Calculated properties

Within r2SCAN on HSE06 geometries, zinc-site copper (CuZn) in ZnO (charge 0, spin 1/2, about Cs symmetry, nucleus: Cu with 4 O at 1.89 to 2.01 Å, part of the defect and with the most spin) (remark: transition-metal guests' couplings missed their lab check; its structure isn't quite that of the measured centre; the orbital term is left out, and may be large) is found to have an anisotropic part (A∥ − A_iso)/2 of the ⁶³Cu hyperfine interaction of 269 MHz.
Within HSE06, Cu on Si's site in 4H-SiC [P63mc] (4H polytype, charge -1, spin 1, on the hexagonal site of Si, about C3v symmetry, nucleus: Cu with 4 C at 2.00 to 2.03 Å, part of the defect and with the most spin) (remark: transition-metal guests' couplings missed their lab check; not fully relaxed; the orbital term is left out, and may be large) is found to have an anisotropic part (A∥ − A_iso)/2 of the ⁶³Cu hyperfine interaction of -52.3 MHz.
Within DD-PBE0 on HSE06 geometries, a zinc–copper defect pair (Zn_Si–Cuᵢ) in Si (charge 0, spin 1/2, about Cs symmetry, nucleus: Cu with 1 Zn at 2.32 Å and 7 Si at 2.52 to 2.89 Å, part of the defect, 2.53 Å from the atom with the most spin) (remark: transition-metal guests' couplings missed their lab check; the orbital term is left out, and may be large) is found to have an anisotropic part (A∥ − A_iso)/2 of the ⁶³Cu hyperfine interaction of -21.2 MHz.
Within DD-PBE0 on HSE06 geometries, titanium-site copper (CuTi) in anatase TiO₂ (charge 0, spin 3/2, about C2v symmetry, nucleus: Cu with 6 O at 1.96 to 2.02 Å, part of the defect and with the most spin) (remark: transition-metal guests' couplings missed their lab check; a lower, rearranged state exists; the orbital term is left out, and may be large) is found to have an anisotropic part (A∥ − A_iso)/2 of the ⁶³Cu hyperfine interaction of -1.50 MHz.
An aluminum–copper defect pair (Al_Si–Cuᵢ) in low quartz (SiO₂) (charge -1, spin 1/2, about C2 symmetry, nucleus: Cu with 2 O at 2.07 Å and 1 Si at 2.30 Å, part of the defect and with the most spin) was studied in r2SCAN on HSE06 geometries (remark: transition-metal guests' couplings missed their lab check; this charge is never the stable one; the orbital term is left out, and may be large), where its anisotropic part (A∥ − A_iso)/2 of the ⁶³Cu hyperfine interaction equals 39.5 MHz.
Silicon-site copper (CuSi) in Si₂N₂O [Cmc2₁] (charge -2, spin 1/2, about C1 symmetry, nucleus: Cu with 1 O at 1.85 Å and 3 N at 1.89 to 2.02 Å, part of the defect and with the most spin) was studied in HSE06 (remark: transition-metal guests' couplings missed their lab check; the orbital term is left out, and may be large), where its anisotropic part (A∥ − A_iso)/2 of the ⁶³Cu hyperfine interaction equals 241 MHz.
Within PBEsol on HSE06 geometries, Cu on Ti's site in tetragonal SrTiO3 [I4/mcm] (charge -2, spin 1/2, about C1 symmetry, nucleus: Cu with 6 O at 1.98 to 2.11 Å, part of the defect and with the most spin) (remark: transition-metal guests' couplings missed their lab check; some of the distortion may be the host's own; the orbital term is left out, and may be large) is found to have an anisotropic part (A∥ − A_iso)/2 of the ⁶³Cu hyperfine interaction of 226 MHz.
Within HSE06, germanium-site copper (CuGe) in rutile GeO₂ [P4₂/mnm] (charge -1, spin 1, about D2h symmetry, nucleus: Cu with 6 O at 1.94 to 1.96 Å, part of the defect and with the most spin) (remark: transition-metal guests' couplings missed their lab check; the orbital term is left out, and may be large) is found to have an anisotropic part (A∥ − A_iso)/2 of the ⁶³Cu hyperfine interaction of -14.9 MHz.